Calculated properties

| Crystal | Space group | Theory | Density of states within about 0.2 eV of the Fermi energy [states/eV per atom] |
|---|---|---|---|
| ZnAu2IrSc4 | R-3m | r2SCAN+SOC | 0.633 |